DFT results

cassiterite (SnO<sub>2</sub>), Pd<sub>Sn</sub>, charge +1, spin 1/2, about C2v symmetry, nucleus: Pd with 6 O at 1.95 to 2.00 Å, part of the defect, 1.95 Å from the atom with the most spin by HSE06 (remark: transition-metal guests' couplings missed their lab check; the orbital term is left out, and may be large) → ¹⁰⁵Pd axial hyperfine constant b (with A∥ = a + 2b) 9.47 MHz